Formula; Space group; Case; Functional; Electron effective mass [m_e]
monoclinic LiNaTaNbSe6; Cm; (1+1) SL; r2SCAN; 0.78
orthorhombic BaCaO4; Cmme; (2+2) SL; PBEsol; 0.67